Calculated properties

At the rVV10 level, B1 N2 Sb1 (C2/m, #12) (under biaxial strain of -2.4% in the (100) plane) shows a longest distance from Sb to its first shell of neighbours of 2.087 Å and a strain normal to the (100) plane of 1.899 %.

As measured, unstrained O5 Ta2 (phase not stated) has a density of 8.2 g/cm³ (printed as specific gravity). At the PBE level, O5 Ta2 (Cmmm, #65) (under biaxial strain of -2% in the (100) plane) shows a lattice constant a of 3.925 Å, a lattice constant b of 12.88 Å, a lattice constant c of 3.813 Å, a density of 7.611 g/cm³, a mean distance to the nearest neighbour of 1.935 Å and a shortest distance from O to its first shell of neighbours of 1.901 Å.

According to r2SCAN, Bi1 Hf2 Na1 O6 (R3, #146) (remark: doubtful) has an energy of formation of -2.87 eV/atom.

According to MACE-MPA-0 (machine-learned potential), Ge3 Nb1 O8 (P-4m2, #115) has a lowest optical phonon at the zone centre (negative if imaginary) of -55.73 cm⁻¹.

According to r²SCAN+D3(BJ), Li4Ga4SSe7 (P3m1) has a density of 4.073 g/cm³, a mean distance to the nearest neighbour of 2.418 Å, a lattice constant a of 3.999 Å, a lattice constant c of 26.24 Å and a mean distance from the Li site to its 4 nearest neighbours of 2.445 Å.

According to PBEsol, hexagonal MoP (under biaxial strain of +2.4% in the (0001) plane) has a lowest optical phonon at the zone centre (negative if imaginary) of 384.8 cm⁻¹.

At the rev-vdW-DF2 level, O4 Ru1 (C2/c, #15) (under biaxial strain of +0.75% in the (100) plane) shows an energy relative to the unstrained cell of -0.127 meV/atom and a mean in-plane stress, positive in tension of 0.171 GPa.

According to SevenNet-l3i5 (machine-learned potential), Pr2TiAlO6 (R-3) (+1% uniaxial strain along [0001], other dimensions held) has an energy relative to the unstrained cell of 0.923 meV/atom and a uniaxial stress, positive in tension of 2.514 GPa.

According to PBEsol, Ag1 Fe1 (Cmmm, #65) (remark: doubtful) has a spin polarisation near the Fermi level of -64.20 %.

In experiments on unstrained Ga1 Lu1 O3 (phase not stated), the density is 8.8 g/cm³. According to PBE, Ga1 Lu1 O3 (P63/mmc, #194) (under biaxial strain of -1.6% in the (11-20) plane) has a lattice constant a of 3.431 Å, a lattice constant c of 11.53 Å, a density of 8.136 g/cm³, a mean distance to the nearest neighbour of 1.984 Å, a shortest distance from Lu to its first shell of neighbours of 2.207 Å and a longest distance from Lu to its first shell of neighbours of 2.230 Å.

At the PBE level, Nb1 O6 Sr2 Zr1 (P4/mmm, #123) shows an elastic constant C33 of 320.4 GPa and an elastic constant C44 of 64.09 GPa.

According to MACE-MPA-0 (machine-learned potential), Al1 As1 Ga1 Sb1 (P3m1, #156) (at p = 1 GPa) has a volume of 26.1 Å³/atom.